With r²SCAN, we obtain for ErV6Sn6 (P6/mmm) an average Bader charge of Er of 1.46 e, an average Bader charge of V of 0.52 e and an average Bader charge of Sn of -0.76 e.